{"compound": "clean TiN(100)", "system": "tricarbonyl(trimethylenemethane)ruthenium adsorbed on a full inhibitor layer of 1-octanethiol (bound by OctSH → C8H17S* + ½ H2; 5.6 per nm²), less one molecule per cell,, slab cell with a surface area of 1.78 nm²", "method": "rev-vdW-DF2//r2SCAN+rVV10", "remark": "not checked against measurements; its electronic state is in doubt; the reference layer relaxed to a lower form", "molecular adsorption energy (negative if bound) [eV]": -0.39}